C9H12OS5 in P-1 by r2SCAN+rVV10 => bulk modulus 12 GPa